CrNi$_3$S$_4$ (P$\bar{4}$3m, no. 215), Cl substitutional on S (Cl$_{S}$), 1/16 substitution by GGA-PBEsol → density of states within about 0.4 eV of the Fermi level 0.732 states/eV per atom, net spin moment of the cell 0.000 μB, largest spin moment on one atom 0.000 μB
MnAsSeS$_3$ (P$\bar{1}$, no. 2) by LDA (remark: doubtful: it includes the strain energy of another functional's geometry) → energy of mixing from MnAsSe4 and MnAsS4 in the C2/m structure 8.770 meV/atom
BaZn2AlSn (I4mm), (100) surface, 4.6 Å film by HSE → density of states within about 0.2 eV of the Fermi level 0.415 states/eV per atom
(010)-oriented Y$_2$Cu$_2$O$_5$ surface (C2/m, no. 12), 5.8 Å slab by r²SCAN → surface energy 1.30 J/m²
PtCu$_3$Zn$_4$ (Pmma, no. 51), Ga substitutional on Zn (Ga$_{Zn}$) (site 2 of 2), 1/16 substitution by r²SCAN → density of states within about 0.4 eV of the Fermi level 0.281 states/eV per atom
alpha-GeSe (Pnma), Pt substituting for Ge, 12.5% Pt by HSE → theoretical widest gap near the Fermi level 0.974 eV, theoretical gap between filled and empty levels 0.974 eV [experimental value: undoped GeSe (orthorhombic, Pnma): band gap = 1.16 eV]
(101)-oriented CsCuF$_3$ surface (P4/mbm, no. 127), 8.4 Å slab by HSE → surface energy 0.28 J/m²
Fe9Al2In10 (C2) by HSE03 → density of states within about 0.4 eV of the Fermi level 0.268 states/eV per atom, spin polarisation near the Fermi level -9.65 %, largest spin moment on one atom 2.960 μB